First-principles data

At the r2SCAN ΔSCF on r2SCAN+rVV10 geometries level, a surface N atom (bonded to H and Si, and to Si of the adsorbate; accepting an H bond from N, donating an H bond to N; level with the adsorbate-free surface's top heavy atom) beside the adsorbed product of the step N-H* + Si(nPr)(OMe)3 → N-Si(nPr)(OMe)2* + MeOH on (0001) surface of β-Si3N4 with NH2 and NH coverages of 6.0 and 6.0 nm⁻² (coverage = 0.67/nm2) (remark: its lab check passed, but had no case like this; the product may have lower forms) shows a N 1s core-electron binding energy (CEBE) from the adsorbate-free substrate's vacuum level on a scale anchored to one measured line of 401.39 eV, a N 1s binding energy shift relative to the substrate peak of 0.97 eV, a ΔBE_initial(N 1s) vs. substrate peak of 0.52 eV and a final-state term of ΔE_B(N 1s) relative to the substrate peak of 0.45 eV.
At the PBEsol ΔSCF on r2SCAN+rVV10 geometries level, an N atom (bonded to 2 C and Hf, and to Si of the surface; one of 2 alike) of intact adsorbed HfCp(NMe2)3 on SiO2 (amorphous, dried, strained and exposed Si, free OH: 1.4/nm²) (coverage = 0.69/nm2) (remark: its lab check passed, but had no case like this; one small patch, and a learned potential made the glass; the surface is metastable, as it has a lower form; partly dissociated, with a bond stretched by over 18%) shows a N 1s core-electron binding energy (CEBE) from the adsorbate-free substrate's vacuum level on a scale anchored to one measured line of 405.04 eV.